{"formula": "sulvanite-type copper tantalum selenide", "xc": "r2SCAN+D3(BJ)", "orientationally averaged effective hole mass (harmonic average) [m0]": 0.623}
{"formula": "cubic barium zirconate", "case": "at 9 GPa", "xc": "DFT (PBE)", "remark": "doubtful", "orientationally averaged effective hole mass (harmonic average) [m0]": 1.179}
{"formula": "PdPtBr4", "sg": "Pc", "xc": "DFT (LDA)", "remark": "doubtful", "orientationally averaged effective hole mass (harmonic average) [m0]": 0.342}
{"formula": "tetragonal Rb₂CdF₂Cl₂", "sg": "P4/mmm, tetragonal", "xc": "r2SCAN+D3(BJ)", "orientationally averaged effective hole mass (harmonic average) [m0]": 1.172}
{"formula": "SiGe", "sg": "R-3m", "case": "+1.5% uniaxial strain along [0001], other dimensions held", "xc": "revPBE", "orientationally averaged effective hole mass (harmonic average) [m0]": 0.151}
{"formula": "rhombohedral CdMgC₂S₆", "sg": "R3̄, rhombohedral", "case": "ε_biax = +1% in the (0001) plane", "xc": "DFT (r2SCAN)", "orientationally averaged effective hole mass (harmonic average) [m0]": 1.137, "strain-induced change in total energy [meV/atom]": 1.307, "half-trace of the in-plane stress tensor (compression negative) [GPa]": 1.127}
{"formula": "MgCd2HgSe4", "sg": "Cm", "xc": "DFT (r2SCAN)", "orientationally averaged effective hole mass (harmonic average) [m0]": 0.328}
{"formula": "monoclinic TaVO₅", "sg": "Pm, monoclinic", "xc": "DFT (LDA)", "orientationally averaged effective hole mass (harmonic average) [m0]": 1.837}
{"formula": "HfSi2O6", "sg": "C2", "case": "on the lattice of GeSi2O6", "xc": "DFT (r2SCAN)", "remark": "doubtful", "orientationally averaged effective hole mass (harmonic average) [m0]": 1.939}
{"formula": "W3MoSe6Te2", "sg": "Pmm2", "case": "+3.6% shear strain between [010] and [001]", "xc": "PBE+D3(BJ)", "orientationally averaged effective hole mass (harmonic average) [m0]": 0.976, "strain-induced change in total energy [meV/atom]": 1.983, "shear component of the stress tensor [GPa]": 0.799}
{"formula": "cubic BST50", "sg": "Fm3̄m, cubic", "case": "+1% uniaxial strain parallel to [110]", "xc": "DFT (r2SCAN)", "remark": "doubtful", "orientationally averaged effective hole mass (harmonic average) [m0]": 1.180}
{"formula": "tetragonal bismuth arsenate", "sg": "I4₁/a, tetragonal", "case": "ε_biax = +1% in the (001) plane", "xc": "AM05", "orientationally averaged effective hole mass (harmonic average) [m0]": 1.019}
{"formula": "orthorhombic WMo₃S₈", "sg": "Pmm2, orthorhombic", "xc": "r2SCAN+D3(BJ)", "orientationally averaged effective hole mass (harmonic average) [m0]": 0.714}
{"formula": "Hf3ZrO8", "sg": "Amm2", "case": "+0.75% biaxial strain in the (001) plane", "xc": "DFT (PBE)", "remark": "doubtful", "orientationally averaged effective hole mass (harmonic average) [m0]": 1.562}
{"formula": "triclinic ScInGeSiO₇", "sg": "P1, triclinic", "xc": "DFT (PBEsol)", "orientationally averaged effective hole mass (harmonic average) [m0]": 1.998}
{"formula": "SnPt₂S₂Te₃Se", "case": "freestanding sheet", "xc": "DFT (r2SCAN)", "orientationally averaged effective hole mass (harmonic average) [m0]": 0.845}
{"formula": "trigonal MgZnO₂", "sg": "P3m1, trigonal", "xc": "DFT (LDA)", "remark": "doubtful", "orientationally averaged effective hole mass (harmonic average) [m0]": 0.752}
{"formula": "tetragonal hafnium germanate", "sg": "I4̄m2, tetragonal", "xc": "r2SCAN+rVV10", "orientationally averaged effective hole mass (harmonic average) [m0]": 3.810}
{"formula": "InGaS2", "sg": "R3m", "xc": "PBE+D3(BJ)", "orientationally averaged effective hole mass (harmonic average) [m0]": 0.315, "Voigt–Reuss–Hill shear modulus [GPa]": 20.16, "E_VRH [GPa]": 49.89, "C11 [GPa]": 90.19, "C12 [GPa]": 25.94}
{"formula": "monoclinic SiGe₅N₈", "sg": "Cc, monoclinic", "case": "under biaxial strain of -2.4% in the (001) plane, other dimensions fixed", "xc": "DFT (r2SCAN)", "remark": "doubtful", "orientationally averaged effective hole mass (harmonic average) [m0]": 1.670}
{"formula": "monoclinic LaYLu₂O₆", "sg": "Pm, monoclinic", "case": "+1% uniaxial strain parallel to [100]", "xc": "DFT (r2SCAN)", "orientationally averaged effective hole mass (harmonic average) [m0]": 1.171, "strain-induced change in total energy [meV/atom]": 0.410, "uniaxial stress (tension positive) [GPa]": 1.278}
{"formula": "monoclinic SnSi₃O₈", "sg": "P2/m, monoclinic", "case": "ε_biax = +1.6% in the (001) plane", "xc": "DFT (PBE)", "orientationally averaged effective hole mass (harmonic average) [m0]": 1.357}
{"formula": "rhombohedral ScInN₂", "sg": "R3̄m, rhombohedral", "case": "+1.5% uniaxial strain parallel to [0001]", "xc": "DFT (r2SCAN)", "orientationally averaged effective hole mass (harmonic average) [m0]": 0.432, "strain-induced change in total energy [meV/atom]": 2.870, "uniaxial stress (tension positive) [GPa]": 5.128}
{"formula": "alpha-cadmium sulfate", "sg": "Pmn2₁, orthorhombic", "xc": "PW91", "remark": "doubtful", "orientationally averaged effective hole mass (harmonic average) [m0]": 6.438}
{"formula": "Cs2Te3", "sg": "Cmc21", "case": "+0.75% shear strain between [100] and [010]", "xc": "DFT (r2SCAN)", "orientationally averaged effective hole mass (harmonic average) [m0]": 1.280, "strain-induced change in total energy [meV/atom]": 0.059, "shear component of the stress tensor [GPa]": 0.054}
{"formula": "orthorhombic InAl₂N₃", "sg": "Cmc2₁, orthorhombic", "case": "ε_biax = +1% in the (001) plane", "xc": "DFT (r2SCAN)", "orientationally averaged effective hole mass (harmonic average) [m0]": 0.632, "strain-induced change in total energy [meV/atom]": 2.785, "half-trace of the in-plane stress tensor (compression negative) [GPa]": 3.913}
{"formula": "cubic Ba₂PbTiO₆", "sg": "Fm3̄m, cubic", "xc": "DFT (PBE)", "orientationally averaged effective hole mass (harmonic average) [m0]": 1.180}
{"formula": "rhombohedral MgCd₂ZnSe₄", "sg": "R3m, rhombohedral", "xc": "DFT (PBEsol)", "orientationally averaged effective hole mass (harmonic average) [m0]": 0.230, "Voigt–Reuss–Hill shear modulus [GPa]": 17.17, "E_VRH [GPa]": 46.48, "C11 [GPa]": 79.73, "C12 [GPa]": 40.25}
{"formula": "monoclinic BaCaMg₄P₄", "sg": "P2/m, monoclinic", "case": "ε_biax = +2% in the (100) plane", "xc": "DFT (PBEsol)", "orientationally averaged effective hole mass (harmonic average) [m0]": 0.324, "strain-induced change in total energy [meV/atom]": 6.829, "half-trace of the in-plane stress tensor (compression negative) [GPa]": 2.345}
{"formula": "LiNbO2", "sg": "P63/mmc", "case": "+3% biaxial strain in the (0001) plane, other dimensions held", "xc": "DFT (PBEsol)", "orientationally averaged effective hole mass (harmonic average) [m0]": 0.575, "strain-induced change in total energy [meV/atom]": 27.03, "half-trace of the in-plane stress tensor (compression negative) [GPa]": 15.00}
{"formula": "BaCaHf2O6", "sg": "Fm-3m", "xc": "vdW-DF-cx", "remark": "doubtful", "orientationally averaged effective hole mass (harmonic average) [m0]": 1.212}
{"formula": "trigonal BaAlSiH", "sg": "P3m1, trigonal", "case": "ε_biax = -1% in the (0001) plane", "xc": "revPBE", "orientationally averaged effective hole mass (harmonic average) [m0]": 0.575, "strain-induced change in total energy [meV/atom]": 2.041, "half-trace of the in-plane stress tensor (compression negative) [GPa]": -1.386}